Computed values

amorphous InGaZnO₄ quenched at 270 K/ps, Zn atom (neighbours O at 1.98, 2.03, 2.07, 2.16 and 2.45 Å; nearest metal Ga at 2.91 Å; 2.51 Å from the defect) at interstitial H (charge +1; as a hydroxyl; nearest metals In at 2.5 Å, Zn at 2.5 Å, Zn at 2.7 Å, Zn at 2.7 Å and In at 2.7 Å) by HSE06 ΔSCF on r2SCAN geometries (remark: not checked against measurements; a learned potential made the glass; without the cell's charged background, about 0.2 eV higher per unit of positive charge) -> core-level Zn 2p binding-energy shift (relative to its element's mean in the defect-free film) 0.83 eV